First-principles data

According to HSE06 (partly with r²SCAN force constants) + T-matrix, a bismuth substitutional on carbon (BiC) in 3C-SiC [F-43m] (net charge +1 e) (remark: not checked against measurements; the defect's scattering is probably a little low; a charged defect's resonance can depend on the cell's size) has a lowest phonon scattering resonance frequency (sharp or broad) from phase-shift analysis of 3.1 THz.